First-principles data

CdBeS2(1 1 0) (I-42d, #122) by r2SCAN meta-GGA → surface energy γ 0.5 J/m²
Ga2Al3BiSb3As(0 2 -1) (P1, #1) by r2SCAN meta-GGA → surface energy γ 0.6 J/m²
HgAsP(1 1 2) (P41212, #92) by r2SCAN meta-GGA → surface energy γ 0.4 J/m²
Cs2KSb(1 1 1) (F-43m, #216), another termination by r2SCAN+rVV10 (remark: may be polar) → surface energy γ 0.3 J/m²
Ta2WSi6(1 0 2) (I4/mmm, #139) by r2SCAN+rVV10 → surface energy γ 2.7 J/m²
CaFeScO4(0 0 1) (P21/m, #11) by r2SCAN+U → surface energy γ 1.3 J/m²
Te4S(1 1 0) (C2, #5) by r2SCAN+rVV10 → surface energy γ 0.2 J/m²
Cs3Na2TlV2O8(1 0 -1) (Pm, #6) by r2SCAN meta-GGA → surface energy γ 0.3 J/m²
α-LiMgP(1 1 1) by r2SCAN+rVV10 (remark: may be polar) → surface energy γ 0.9 J/m²
Hf5Te4 (I4/m), (210) surface by r2SCAN meta-GGA → surface energy γ 0.7 J/m²
CuS2 (copper disulphide) (Pnnm, #58), (2 0 1)-oriented surface by r2SCAN+rVV10 → surface energy γ 0.6 J/m²
Sc3ZnAl7Ge(0 0 1) (Pmmm, #47) by r2SCAN meta-GGA → surface energy γ 1.3 J/m²
KNa3Ta4Si8O28(0 1 -1) (P1, #1) by r2SCAN meta-GGA → surface energy γ 1.0 J/m²
Ba2Te7O16(1 1 -1) (C2, #5) by r2SCAN meta-GGA → surface energy γ 0.3 J/m²
VCoB (P-62m), (11-21) surface by DFT (PBEsol) → surface energy γ 3.2 J/m²
Ag3In8Ga(1 1 0) (P422, #89) by DFT (PBEsol) → surface energy γ 0.6 J/m²